Calculated properties

Crystal, System, Theory, Remark, Result
Al/Rh-terminated RhAl(110) with one Al atom 4.3 Å below the surface replaced by Sn, -, rev-vdW-DF2, -, height of Sn relative to the top atomic plane of the clean surface -4.28 angstrom; off-center displacement of Sn 0.03 angstrom; nearest-neighbor Sn–Rh distance 2.61 angstrom; nearest-neighbor Sn–Al distance 3.03 angstrom; Sn Bader charge 0.69 e; maximum displacement of the host atoms 0.10 angstrom
Ni/Si-terminated NiSi(111) with one Ni atom 4.0 Å below the surface replaced by Sn, axes b < a < c, rev-vdW-DF2, "metastable, as a structure with a displaced host atom lies over 1 eV lower", height of Sn relative to the top atomic plane of the clean surface -3.84 angstrom; off-center displacement of Sn 0.14 angstrom; nearest-neighbor Sn–Si distance 2.58 angstrom; nearest-neighbor Sn–Ni distance 2.65 angstrom; Sn Bader charge 0.28 e; maximum displacement of the host atoms 0.41 angstrom